First-principles data

r2SCAN gives a (10-2) slab of urusovite AlAsCuO₅ (terminated by O over O) a filled surface states above valence top of 0.64 eV, an empty surface states below conduction bottom of 0.50 eV and a tensile surface stress averaged over directions of 0.5 N/m.
r2SCAN gives a (100) slab of La₂O₁₁Ti₄ (C2/c, no. 15) (terminated by O over La, from the bulk band edges) an electron affinity of 2.97 eV.
HSE06 gives F_{O} in double perovskite Ca₂INaO₆ (crystallographic site 4e, x/a = 0.26, y/b = 0.73, z/c = 0.43) a transition level above valence band (+1/0) of 3.11 eV, a transition level below conduction band (+1/0) of 1.78 eV, a transition level above valence band (0/-1) of 3.35 eV and a transition level below conduction band (0/-1) of 1.54 eV.
r2SCAN gives Sr2Ir2GaGe (P4mm) a nearest neighbours (Ir–Ge) of 2.49 Å, a nearest neighbours (Ir–Ga) of 2.53 Å, a nearest neighbours (Sr–Ir) of 3.18 Å and a nearest neighbours (Sr–Ga) of 3.22 Å.